Computed values

compound  space group  method  result
Pt2PI  P-4m2  r2SCAN, with independent particles  film's extinction coefficient k at 193 nm 1.96; film's refractive index n at 193 nm 1.76
Ti$_{2}$VO$_{6}$  P4$_{2}$/mnm  r2SCAN+U with the gap of HSE06, with independent particles  film's extinction coefficient k at 193 nm 1.60; film's refractive index n at 193 nm 2.25
DyTa$_{4}$Hg$_{5}$  Cmmm  r2SCAN, with independent particles  film's extinction coefficient k at 193 nm 2.19; film's refractive index n at 193 nm 1.19; thickness for an optical density of 3 at 193 nm 51 nm
SrTa2N4  P63  r2SCAN with the gap of HSE06, with independent particles  film's extinction coefficient k at 193 nm 1.16; film's refractive index n at 193 nm 2.24
Co2Si  Pnma  r2SCAN, with independent particles  film's extinction coefficient k at 193 nm 1.84; film's refractive index n at 193 nm 2.41; thickness for an optical density of 3 at 193 nm 56 nm
HgIn$_{6}$Te$_{4}$  P$\bar{1}$  r2SCAN+rVV10, with independent particles  film's extinction coefficient k at 193 nm 1.92; film's refractive index n at 193 nm 0.79; thickness for an optical density of 3 at 193 nm 60 nm
Hf$_{2}$CN  R$\bar{3}$m  r2SCAN, with independent particles  film's extinction coefficient k at 193 nm 1.76; film's refractive index n at 193 nm 2.54
Li$_{4}$Cu$_{2}$Te$_{3}$  P$\bar{3}$m1  r2SCAN+D4 with the gap of HSE06, with independent particles  film's extinction coefficient k at 193 nm 2.13; film's refractive index n at 193 nm 2.79
CaGa$_{2}$N$_{2}$  R$\bar{3}$m  r2SCAN with the gap of HSE06, with independent particles  film's extinction coefficient k at 193 nm 1.68; film's refractive index n at 193 nm 2.66
Ba$_{2}$Zn  I4/mmm  r2SCAN, with independent particles  film's extinction coefficient k at 193 nm 1.10; film's refractive index n at 193 nm 0.56
InN  P63mc  r2SCAN, with independent particles  film's extinction coefficient k at 193 nm 1.20; film's refractive index n at 193 nm 2.07
KGaS2  C2/c  r2SCAN with the gap of HSE06, with independent particles  film's extinction coefficient k at 193 nm 1.15; film's refractive index n at 193 nm 2.67
Ga$_{11}$Ti$_{2}$V$_{11}$O$_{48}$  P1  r2SCAN with the gap of HSE06, with independent particles  film's extinction coefficient k at 193 nm 1.18; film's refractive index n at 193 nm 2.20
Ba$_{4}$MgTiNb$_{2}$O$_{12}$  R$\bar{3}$m  r2SCAN with the gap of HSE06, with independent particles  film's extinction coefficient k at 193 nm 1.32; film's refractive index n at 193 nm 2.15
SrOsIrSi2  I-4m2  r2SCAN, with independent particles  film's extinction coefficient k at 193 nm 1.80; film's refractive index n at 193 nm 2.00; thickness for an optical density of 3 at 193 nm 59 nm
LiNbO3-type ZnTiO$_{3}$  R3c  r2SCAN with the gap of HSE06, with independent particles  film's extinction coefficient k at 193 nm 1.25; film's refractive index n at 193 nm 2.15
Co$_{2}$Fe$_{4}$TeSe$_{5}$  Pmm2  r2SCAN with the gap of HSE06, with independent particles  film's extinction coefficient k at 193 nm 1.12; film's refractive index n at 193 nm 2.16
Dy2Ni3P3O  P4/nmm  r2SCAN, with independent particles  film's extinction coefficient k at 193 nm 1.32; film's refractive index n at 193 nm 2.24
Cd2ZnI6  P-31m  r2SCAN with the gap of HSE06, with independent particles  film's extinction coefficient k at 193 nm 1.33; film's refractive index n at 193 nm 2.78
TaCo$_{4}$Ga$_{3}$  P4/mmm  r2SCAN, with independent particles  film's extinction coefficient k at 193 nm 2.32; film's refractive index n at 193 nm 1.97; thickness for an optical density of 3 at 193 nm 45 nm
BaCuInS$_{3}$  Cmcm  r2SCAN with the gap of HSE06, with independent particles  film's extinction coefficient k at 193 nm 1.66; film's refractive index n at 193 nm 2.65
columbite-type ZnV$_{2}$O$_{6}$  -  r2SCAN with the gap of HSE06, with independent particles  film's extinction coefficient k at 193 nm 1.40; film's refractive index n at 193 nm 1.97
Re$_{2}$Mn$_{3}$Si  P6$_{3}$/mmc  r2SCAN, with independent particles  film's extinction coefficient k at 193 nm 2.40; film's refractive index n at 193 nm 1.51; thickness for an optical density of 3 at 193 nm 45 nm
YMg$_{3}$N$_{3}$  P6$_{3}$/mmc  r2SCAN with the gap of HSE06, with independent particles  film's extinction coefficient k at 193 nm 1.29; film's refractive index n at 193 nm 2.53
Gd$_{3}$RuN$_{4}$  Pmmm  r2SCAN, with independent particles  film's extinction coefficient k at 193 nm 1.45; film's refractive index n at 193 nm 2.27
Ti4GeN3  P63/mmc  r2SCAN+rVV10, with independent particles  film's extinction coefficient k at 193 nm 2.06; film's refractive index n at 193 nm 2.13
pyrite-type MgSe$_{2}$  -  r2SCAN with the gap of HSE06, with independent particles  film's extinction coefficient k at 193 nm 1.40; film's refractive index n at 193 nm 2.98
SrZnOSe  Cmcm  r2SCAN with the gap of HSE06, with independent particles  film's extinction coefficient k at 193 nm 1.46; film's refractive index n at 193 nm 2.38
AlTa$_{4}$S$_{8}$  F$\bar{4}$3m  r2SCAN, with independent particles  film's extinction coefficient k at 193 nm 1.90; film's refractive index n at 193 nm 2.99; thickness for an optical density of 3 at 193 nm 53 nm
NaPb2ReO6  Pa-3  r2SCAN with the gap of HSE06, with independent particles  film's extinction coefficient k at 193 nm 1.05; film's refractive index n at 193 nm 1.84
Ag$_{2}$SiS$_{3}$  Cmc2$_{1}$  r2SCAN with the gap of HSE06, with independent particles  film's extinction coefficient k at 193 nm 1.46; film's refractive index n at 193 nm 2.42
Pd$_{5}$GaI$_{2}$  I4/mmm  r2SCAN, with independent particles  film's extinction coefficient k at 193 nm 1.27; film's refractive index n at 193 nm 1.87